First-principles data

clean amorphous InGaZnO4, surface Ga atom (bonded to 4 O, and to Cl of the adsorbate; 2.1 Å below the adsorbate-free surface's top heavy atom) beside intact adsorbed ZrCl4, θ = 0.86 nm⁻² | r2SCAN ΔSCF on r2SCAN+rVV10 geometries (remark: its lab check passed, but had no case like this; one small patch, and a learned potential made the glass) | ΔEB(Ga 2p3/2) relative to the substrate line: 0.55 eV | Ga 2p3/2 core-level shift excluding final-state screening, relative to the same line of the substrate: 0.39 eV | final-state contribution to the Ga 2p3/2 core-level shift relative to the substrate peak: 0.16 eV
Mo(NH)Br* dissociation to Mo(NH)* and Br* on the Mo/N termination of β-Mo2N(001) | harmonic transition-state theory on r2SCAN+rVV10//rev-vdW-DF2 (remark: the same calculation in rev-vdW-DF2 missed its lab check on barriers; the saddle has no imaginary mode on a rigid slab; the program warned about an electronic state) | log₁₀ of the forward rate constant kf (s⁻¹) at 200 °C: 4.3 | log₁₀ of the forward rate constant kf (s⁻¹) at 300 °C: 5.8 | log₁₀ of the forward rate constant kf (s⁻¹) at 400 °C: 6.9
gas-phase dissociative ionization e⁻ + Rh(CNMe) → Rh + CNMe⁺ + 2 e⁻, CNMe: methyl isocyanide | PBE0-D3(BJ)//ωB97X-D3(BJ) (remark: not checked against measurements; a ground state's spin is unsure; an atom's spin-orbit lowering may be too small) | 0 K thermochemical limit for the reaction: 13.32 eV
an isolated pair of neutral Ne and S atoms, lowest electronic state found, head-on collision, by centre-of-mass energy | scalar-relativistic r2SCAN (remark: not checked against measurements) | distance of closest approach at 1000 eV: 0.3581 Å | distance of closest approach at 3000 eV: 0.220 Å
W_Mo–H_ad complex in free-standing monolayer 2H-MoS2 | dielectric-dependent range-separated hybrid r2SCAN | stable charge state at midgap Fermi level: 1 e | largest stable q (signed): 1 e | most negative thermodynamically stable charge: -1 e
O2_i molecule in a-In-Ga-Zn-O at an In:Ga:Zn atomic ratio of 3:2:1, site bordering a void, molecular O2 with S = 1 for q = 0, O–Zn bond length 2.36 Å, other O without metal bonds | r2SCAN (remark: a learned potential made the glass; not checked against measurements, and a related check on crystals missed; one site in one model) | Ec − ε(0/−2): 0.33 eV | Ec − ε(0/−1): 0.31 eV | Ec − ε(−1/−2): 0.35 eV
second transition state in the aqueous cleavage of the Si-Si bond of SiHF-Si on an edge of a ten-atom cage cut from silicon and capped with H, as on a (100) face (a cluster model of silicon) by HF2⁻, 3 further explicit waters, etchant at 1 mol/L, associative path; at this point: Si-F forms, Si-Si breaks and 2 H transfers | B3LYP-D4/C-PCM | silicon–silicon separation along the bond to the leaving group: 3.816 Å | imaginary frequency magnitude: 121 cm-1 | r(Si–F, forming): 2.364 Å | angle between the forming bond and the leaving-group bond: 92 degrees
indium gallium oxide (amorphous, 1 In per 5 Ga), O atom (bonded to 3 Ga; 2.41 Å from the defect) at an O vacancy holding one H (charge +1; as H on metal; the missing O was bonded to 3 Ga; nearest metals Ga at 1.8 Å, Ga at 2.2 Å, Ga at 2.3 Å, Ga at 2.8 Å and Ga at 3.4 Å) | r2SCAN (remark: such values missed their lab check; a learned potential made the glass) | oxygen-17 quadrupolar coupling C_Q: 5.73 MHz | electric-field-gradient (EFG) asymmetry η: 0.60
Mo(100) + 15.2 F/nm² (adsorbed on the bare surface), reaction 1/2 F2(g) → F(surface), 0.79 nm² supercell | rev-vdW-DF2//r2SCAN+rVV10 (remark: r2SCAN+rVV10 missed its lab check; r2SCAN+rVV10's magnetism here may be an artefact) | average reaction energy from zero to this coverage: -3.96 eV | mean reaction energy between 10.1 nm⁻² and this coverage: -3.32 eV
CdHfO3 crystallized in a perovskite lattice, SG R3c, σij = 0, pseudocubic a ≤ b ≤ c | LDA (remark: not checked against measurements) | average cation–anion–cation bond angle between linked octahedra: 144.5 degrees | maximum absolute deviation of the lattice angles α, β, γ from 90°: 2.4 degrees
antipolar Pbca phase of HfO2 with Sc and Nb substituted on 3.12% and 3.12% of the cation sites, respectively, fully relaxed, single Hf30ScNbO64 SQS | LDA (remark: not checked against measurements) | ΔE relative to the polar Pca2_1 phase: -18.4 meV per formula unit
dissociation step *Ru(PF2)2 → *Ru(PF2) + *PF2 on the (0001) facet of Ru | rev-vdW-DF2 (remark: this method missed its lab check; the saddle has no imaginary mode on a rigid slab) | energy barrier for the surface reaction from the adsorbed initial state: 0.29 eV